[PW6B95-D3(BJ)//ωB97X-D3(BJ) (ωB97X-V for some structures)] homogeneous gas-phase protolytic reaction between WCl6 and H2O2 producing W(OOH)Cl5 and HCl (remark: the same calculation in ωB97M-V missed its lab check on activation energies): activation enthalpy at 298 K (from separated reactants, singlet path) = 79.9 kJ/mol
[transition-state theory on PBEsol with r2SCAN+rVV10's prefactor] adsorbed Au monomer on compressively strained Cu(100) (1.5%, biaxial) (remark: not checked against measurements; the prefactor is assumed, and may be tenfold off): rate per path of exchange with a surface atom (25 °C) = 8e-07 s⁻¹, rate per path of exchange with a surface atom (100 °C) = 0.0040 s⁻¹, rate per path of exchange with a surface atom (250 °C) = 65 s⁻¹, rate per path of exchange with a surface atom (400 °C) = 14000 s⁻¹